First-principles data

r2SCAN predicts that a (213)-oriented RbHCl2 surface (#140) has a surface energy per unit area of 0.16 J/m².
QSGW gives Cd2Ge2As3P (C2) a computed band-gap energy of 0.88 eV.